Simulation summary

TaNbNi (No. 69)
functional: DFT-PBEsol
elastic Debye temperature: 339.3 K